Calculated properties

## La2Ni2I in P-6m2
HISS results
calculated electronic band gap: 0.00 eV

## GaSb6P2As5 in R3m
WC results
cell volume per atom: 27.3 Å3/atom

## Sr2Co3O5 in Immm
rigid-ion Morse (force field) results
lowest zone-center optical phonon frequency (negative if imaginary): 62.52 cm-1

## MgRh2 in Fd-3m
DFT (LDA) results
D(E) averaged from about 0.2 eV below to about 0.2 eV above EF: 1.037 states/eV per atom

## K3In2Br5 in I4/mmm
DFT-PBEsol results
C13: 5.98 GPa
C33: 41.21 GPa
C44: 3.64 GPa
Poisson's ratio (Hill): 0.317
longitudinal sound speed in the polycrystalline material: 2.769 km s⁻¹
polycrystalline shear wave velocity: 1.434 km s⁻¹

## CaLa2TiO6 in C2/m
DFT-HSE06 results
volumetric mass density: 5.663 g/cc
average nearest-neighbor distance: 2.070 angstrom
unit-cell parameter a: 9.890 angstrom
lattice parameter b: 5.711 angstrom
c lattice constant: 5.756 angstrom
cell angle beta (conventional cell): 123.6 degrees

## Rb3CdH5 in I4/mcm, +1.6% biaxial strain in the (001) plane
DFT-r2SCAN results
perpendicular strain ε⊥ along the (001) normal: -1.090 %

## NaLaIn2I6 in R3
DFT-PBEsol results
lowest zone-center optical phonon frequency (negative if imaginary): 24.63 cm-1
average high-frequency dielectric constant: 4.826
long-wavelength index of refraction (isotropic average): 2.197

## TaTi3Si2Ge2 in Pm
DFT-PBEsol results
enthalpy of formation: -0.64 eV per atom

## MgZrTiO5 in Cmc2_1
r2SCAN+D3(BJ)-ATM results
ΔH_mix relative to MgTi2O5 (Cmcm) and MgZr2O5 (Cmcm): 15.21 meV/atom

## FrCsKLaI6 in F-43m
DFT-PBEsol results
remark: doubtful: the cell and its end members may not have kept one structure
ΔH_mix relative to Fr2KLaI6 (Fm-3m) and Cs2KLaI6 (Fm-3m): 0.001 meV/atom

## Li3LuSc2Te6 in P-31m
DFT-PBEsol results
remark: doubtful
static dielectric constant κ: 22.8